We ran HSE06 hybrid DFT on a niobium-for-aluminum substitution in tetragonal ordered In0.5Al0.5P [P-4m2] and found that its lowest stable charge is -1 e.

When non-polar orthorhombic (Pbcn) HfO2 with Gd on 6.25% of the cation sites and compensating vacancies on 1.56% of the O sites (clamped to the polar phase's (001) plane at -2% biaxial strain, in its own lowest orientation, one quasi-random Hf30Gd2O63 cell) is calculated with r²SCAN+rVV10 (remark: not checked against measurements), the energy relative to the polar Pca21 film is 53.1 meV per formula unit.

We ran r²SCAN + Landauer transport on N interstitial at the asymmetric Σ75 (3 -4 0)/(2 -11 10) grain boundary in bcc Mo (52.2°) (number 133 of 147 candidate sites, most stable first, ranked by a machine-learned force field, solute areal density 0.67 nm⁻²) (remark: this method missed its lab check on pure metals' clean boundaries) and found that its specific resistance added to the clean boundary's is 0.013 fΩ m², its specific resistance is 0.957 fΩ m², its mean electron reflection probability (incident from the (3 -4 0) grain) is 53.4 %, its mean electron reflection probability (incident from the (2 -11 10) grain) is 52.6 % and its Landauer conductance per area is 0.5535 ×10¹⁵ S/m².

We ran r²SCAN+rVV10 on Ni4 cluster on Ir(111) (putative global minimum, unreacted with the surface) (remark: this method missed its lab check) and found that its binding energy per atom against isolated adatoms (positive if bound) is 0.24 eV, its energy to detach one atom as an isolated adatom is 0.22 eV, its energy per atom relative to the bulk metal is 0.55 eV, its binding energy per atom against free atoms (positive if bound) is 4.30 eV and its energy to split into adsorbed clusters of 2 and 2 atoms is 0.66 eV.

When a silicon interstitial in cubic O3Y2 [Ia-3] (most stable configuration on the diffusion path) is calculated with DFT (PBEsol) (remark: a rival form or path lies close; not checked against measurements), the lowest principal value of the elastic dipole (positive if it expands the crystal) (charge 0) is 7.1 eV, the middle principal value of the elastic dipole (positive if it expands the crystal) (charge 0) is 15.2 eV and the highest principal value of the elastic dipole (positive if it expands the crystal) (charge 0) is 21.5 eV.

When an N atom (bonded to 1 C at 1.55 Å and 2 Si at 1.78 to 1.80 Å; bonded to the added C; 0.9 Å into the 4H-SiC from the interface) at C on Si's site (charge 0; 0.9 Å into the 4H-SiC from the interface) in a stack of SiO2/4H-SiC(11-20) system with nitrogen incorporation is calculated with HSE06 hybrid DFT (remark: one small model of the interface), the intrinsic-atomic-orbital (IAO) charge of N (ground state) is -0.83 e.

When the fluorine–aluminum complex (F(i)–Al(Ga)) in monoclinic GaInO4Zn [P2/m] (ordered-cation model, N↑ − N↓ equivalent to 3 μB at q = +2 and 2 μB at q = +1) is calculated with HISS (remark: the same atoms are lower as another defect; from an extrapolated curve; such values missed their lab check), the relaxation energy (charge +2, from the geometry of charge +1) is 1.29 eV and the Huang Rhys factor (charge +2, from the geometry of charge +1) is 45.

When an O atom (neighbours Ga at 1.82 Å (which has 4 O), Ga at 1.88 Å (4 O), In at 2.23 Å (6 O); 1.76 Å from the defect) at an O vacancy (charge +2; the missing O was bonded to 1 In and 2 Ga; nearest metals Ga at 1.9 Å, Ga at 2.3 Å, In at 2.5 Å, In at 3.0 Å and Ga at 3.2 Å) in amorphous multicomponent oxide with In, Ga and Zn cations in a mole ratio of 2:3:1 (1 eV broadening applied, energy calibrant: measured ZnO peak) is calculated with r²SCAN with a full core hole (remark: such values missed their lab check; a learned potential made the glass), the onset of the O K-edge absorption (where the cross-section reaches 0.25 Mb) is 532.57 eV, the centroid of the O K-edge absorption (over 528 to 548 eV) is 538.40 eV, the peak energy of the O K-edge absorption (1st of 3 peaks) is 535.0 eV, the peak energy of the O K-edge absorption (2nd of 3 peaks) is 537.5 eV and the peak energy of the O K-edge absorption (3rd of 3 peaks) is 540.6 eV.

When the reaction Al(CH3)(Cp)* → Al(CH3)* + (Cp)* on Al/Cu-terminated θ-CuAl2(101) is calculated with rev-vdW-DF2 (remark: this method puts whole depositions too far uphill), the reaction energy (each species adsorbed separately) is -0.06 eV.

We ran PBEsol on HSE06 geometries on the zinc–zinc complex (Zn(Al)–Zn(Al)) in AlN (charge 0, spin 1, about Cs symmetry, nucleus: Zn with 4 N at 1.94 to 2.30 Å, part of the defect, 1.98 Å from the atom with the most spin) (remark: not a gapped ground state in this method; sensitive to the k-mesh) and found that its quadrupole coupling eQVzz/h of ⁶⁷Zn is 43.5 MHz and its net spin on the atom (in its Voronoi cell) is 0.076 electrons.

When the band of the Si-N stretch of NH2 bonded to Si (mixed with the motion of the slab's own bonds; 6 modes per cell) at the reacting site after the step N-H* + MoF6 → N-MoF5* + HF on β-Si3N4(0001) with NH2 and NH coverages of 6.0 and 6.0 nm⁻² (1.5 nm² supercell) is calculated with rev-vdW-DF2 (remark: such values missed their lab check in r2SCAN+rVV10; other bonds also changed, which the equation doesn't show; the product may have lower forms), the harmonic wavenumber (intensity-weighted mean) is 842 cm-1.

We ran optB88-vdW//rev-vdW-DF2 on an adlayer of CH on Al/Cu-terminated η2-CuAl(001) (axes b < c < a) (1.23 nm² cell) (remark: not checked against measurements; the surface itself rearranges) and found that its mean formation energy per adsorbate (5.7 per nm², against CH4(g) and H2(g)) is 1.43 eV, its mean formation energy per adsorbate (8.1 per nm², against CH4(g) and H2(g)) is 1.53 eV, its mean formation energy per adsorbate (9.7 per nm², against CH4(g) and H2(g)) is 1.61 eV and its mean formation energy per adsorbate (11.4 per nm², against CH4(g) and H2(g)) is 1.95 eV.

We ran rev-vdW-DF2 on an ordered monolayer of the thiol C12H10S (R-SH → RS* + ½ H2, R = biphenyl-4-yl) on pristine (111) facet of Al (grafting density 4.15 molecules/nm², 2 per simulation cell) (remark: not checked against measurements) and found that its work function of the uncoated surface is 4.23 eV.

When the transition state for formation of W(SiHCl2)Br4 and HBr from WBr5 and SiH2Cl2 by homogeneous vapor-phase silylation (on the S = 1/2 spin surface) is calculated with ωB97X-D3(BJ), the W-Br distance (breaking bond) is 2.90 Å, the W-Br Mayer bond order (breaking bond) is 0.42, the H-Si distance (breaking bond) is 2.02 Å, the H-Si Mayer bond order (breaking bond) is 0.11, the W-Si distance (forming bond) is 2.67 Å and the W-Si Mayer bond order (forming bond) is 0.79.

We ran binary-encounter-Bethe (BEB) theory on Hartree-Fock orbitals with an ωB97M-V threshold on gaseous Rh(allyl)(CO)2 (name: (allyl)dicarbonylrhodium) (remark: not checked against measurements) and found that its electron-impact ionization rate coefficient (Maxwellian electrons, kT = 2 eV) is 6e-16 m³/s, its electron-impact ionization rate coefficient (Maxwellian electrons, kT = 3 eV) is 4e-15 m³/s and its electron-impact ionization rate coefficient (Maxwellian electrons, kT = 5 eV) is 2.3e-14 m³/s.

We ran r2SCAN meta-GGA on an O atom (bonded to 1 Ga and 2 Zn; 2.62 Å from the defect) at an O vacancy holding two H (charge +2; as one H on metal and a hydroxyl; the missing O was bonded to 1 Ga and 3 Zn; nearest metals Ga at 1.6 Å, Zn at 2.1 Å, Zn at 2.1 Å, Zn at 2.6 Å and In at 3.4 Å) in amorphous multicomponent oxide with In, Ga and Zn cations in a mole ratio of 1:3:6 (remark: such values missed their lab check; a learned potential made the glass) and found that its quadrupole coupling C_Q of ¹⁷O is -4.82 MHz and its field-gradient asymmetry η is 0.87.

When the reaction Si-Si + HCl → Si-Cl + H-Si of one molecule with one Si-Si bond in a-SiO_x with x = 1.5 (simulation cell: Si44O66) (one bond selected for low TS energy, r = 2.38 Å, CN(attacked Si) = 3 O + 1 Si, CN(leaving Si) = 2 O + 2 Si, angles to the bond at the leaving atom 108°, 108° and 115°) is calculated with rev-vdW-DF2 on r²SCAN+rVV10 geometries (remark: barely checked against measurements; the glass is a bond-switching model; other bonds change too; probably about 0.2 eV too low, to judge by coupled cluster on molecules; the highest of 2 saddles), the transition-state energy (relative to the free gas and the empty glass) is 0.91 eV and the activation barrier (from the molecule's lowest state beside the bond) is 1.26 eV.

We ran HSE06 (partly with r²SCAN force constants) + T-matrix and Boltzmann transport on a phosphorus-for-oxygen substitution in rutile O2Sn (q = +3, P relaxed into a vacancy–P_i-like complex, phonon–electron scattering omitted, n_def = 1 × 10^20 cm^-3, directional avg.) (remark: the same calculation in r2SCAN missed its lab check on dopants that give free carriers; the defect's scattering is probably a little low) and found that its lattice thermal conductivity at 200 K is 27.5 W/(m K), its lattice thermal conductivity at 400 K is 17.3 W/(m K) and its lattice thermal conductivity at 600 K is 12.9 W/(m K).

When interstitial H in zinc-blende ZnSe [F-43m] (charge -1, C2v symmetry, local vibrational mode: the 2nd highest of 3) is calculated with r2SCAN meta-GGA (remark: the structure may be metastable in r2SCAN), the harmonic wavenumber is 1096 cm-1, the harmonic wavenumber (64-site cell, one k-point) is 1079 cm-1 and the harmonic wavenumber (D in place of the defect's H) is 780 cm-1.

When single Cr atom on suspended 1H-MoS2 monolayer with a nearest opposite-face pair of S vacancies at 2% biaxial tension is calculated with RPBE on r²SCAN+rVV10 geometries (remark: the same calculation in r2SCAN+rVV10 missed its lab check), the binding energy (at its deepest site, against the free atom, positive if bound) is 2.24 eV and the energy relative to an adatom on the pristine sheet (at its deepest site) is -1.39 eV.

When the reaction Ti(N(CH3)2)4(g) + Si2H6(g) → TiSi2(s) + 2 HN(CH3)2(g) + 2 CH3NCH2(g) + 3 H2(g) is calculated with optB88-vdW//rev-vdW-DF2 (remark: this method missed its lab check, putting depositions too far uphill), the electronic reaction energy is 2.57 eV, the reaction free energy with each gas at 1 bar (200 °C) is -0.69 eV, the reaction free energy with each gas at 1 bar (300 °C) is -1.31 eV and the reaction free energy with each gas at 1 bar (400 °C) is -1.93 eV.

When an O atom (bonded to 2 Ga and 1 Zn; 3.14 Å from the defect) at an O vacancy holding one H (charge -1; as H on metal; the missing O was bonded to 2 Ga and 1 Zn; nearest metals Ga at 1.6 Å, Zn at 1.8 Å, Ga at 3.1 Å, Zn at 3.4 Å and Ga at 3.5 Å) in Ga-Zn-O in the amorphous phase (Ga:Zn at. ratio 2:1) is calculated with r2SCAN meta-GGA (remark: not checked against measurements; a learned potential made the glass; metals trap two of the electrons; without the cell's charged background, about 0.2 eV higher per unit of positive charge; with the core hole its sign may differ), the initial-state O 1s binding-energy shift (relative to its element's mean in the defect-free film) is -0.31 eV and the initial-state O 1s binding-energy shift (relative to the same atom without the defect) is -0.41 eV.

We ran rev-vdW-DF2 on the reaction NO* → N* + O* on Si-terminated HfSi(210) (axes b < c < a) (remark: this method missed its lab check) and found that its activation barrier from the adsorbed reactant is 0.50 eV.

We ran PW6B95-D3(BJ)//ωB97X-D3(BJ) on the reactant complex of the gas-phase oxidative addition IrCp(CO) + HBr → IrHCpBr(CO) (2S+1 = 3) (remark: not checked against measurements; strong spin-orbit coupling is left out) and found that its enthalpy at 298 K relative to the separated reactants is -32.6 kJ/mol.